Computed values

| formula | functional | result |
|---|---|---|
| silver aluminum selenide (101) (I-42d) covered by TmIn$_{3}$(110) (Pm-3m) | r2SCAN+rVV10 | shortest distance across 2.68 Å; interface dipole -0.997 eV |
| silicon(100) (Fd-3m) covered by gold(I) bromide (001) (P4$_{2}$/ncm), coincidence cell 3 | r2SCAN+rVV10 | shortest distance across 2.26 Å; interface dipole 0.461 eV |
| Fm-3m Pt(110) on I-42d AgAlS2(101) | r2SCAN+rVV10 | shortest distance across 2.25 Å; interface dipole -0.239 eV |
| lanthanum niobate (110) (C2/c) covered by silver(111) (Fm-3m), coincidence cell 3 | r2SCAN+rVV10 | shortest distance across 2.37 Å; interface dipole 1.35 eV |
| Sr$_{3}$SiO(100) (Pnma) covered by titanium monosilicide (110) (Pnma) | r2SCAN+rVV10 | shortest distance across 2.66 Å; interface dipole 1.98 eV |
| Bi$_{2}$GeO$_{5}$(100) (Cmc2$_{1}$) covered by potassium(100) (Im-3m) | r2SCAN+rVV10 | shortest distance across 2.49 Å; interface dipole -2.99 eV |
| P63/mmc Co(0001) on P-3m1 Mg3Sb2(10-11) | r2SCAN+rVV10 | shortest distance across 2.56 Å; interface dipole 1.93 eV |
| Ca$_{4}$As$_{2}$O(101) (I4/mmm) covered by copper(100) (Fm-3m), coincidence cell 3 | r2SCAN+rVV10 | shortest distance across 2.52 Å; interface dipole 2.57 eV |
| Fm-3m Al(110) on I-42d CuAlTe2(110) | r2SCAN+rVV10 | shortest distance across 2.43 Å; interface dipole -0.358 eV |
| gallium arsenide (100) (F-43m) covered by rubidium auride oxide (100) (Pm-3m), coincidence cell 2 | r2SCAN+rVV10 | shortest distance across 1.79 Å; interface dipole -2.73 eV |
| AlInP$_{2}$(100) (P-4m2) [zincblende (110)] covered by lithium(110) (Im-3m) | r2SCAN+rVV10 | shortest distance across 2.34 Å; interface dipole -0.904 eV |
| Rb$_{2}$PtS$_{2}$(011) (Immm) covered by copper(110) (Fm-3m), coincidence cell 2 | r2SCAN+rVV10 | shortest distance across 2.28 Å; interface dipole 3.11 eV |
| boron arsenate (100) (I-4) covered by gold(100) (Fm-3m) | r2SCAN+rVV10 | shortest distance across 2.50 Å; interface dipole 0.118 eV |
| silicon(111) (Fd-3m) covered by Cu$_{2}$HgSiSe$_{4}$(010) (Pmn2$_{1}$) | r2SCAN+rVV10 | shortest distance across 2.26 Å |
| NdPdBi(110) (F-43m) covered by copper disulfide (110) (Pa-3) | r2SCAN+rVV10 | shortest distance across 2.40 Å; interface dipole 1.72 eV |
| strontium titanate (100) (Pm-3m) covered by tin(100) (I4$_{1}$/amd) | r2SCAN+rVV10 | shortest distance across 2.23 Å; interface dipole 2.40 eV |